First-principles data

r²SCAN run on Al solute at the (202̄1)[12̄10] symmetrical tilt grain boundary in hcp Ru, Ru substitutional site, 2.2 Å off the boundary plane, 1 solute/0.72 nm² (remark: this method missed its lab check) finished: E_seg vs. substitutional solute in bulk Ru (E_seg < 0: segregation favored) = -0.25 eV